Computed values

Q: What does DFT-LDA give for Li3H3ICl2Br3 (Cm)?
A: The energy of mixing from LiHClBr and LiHIBr in the Cm structure is 6.348 meV/atom.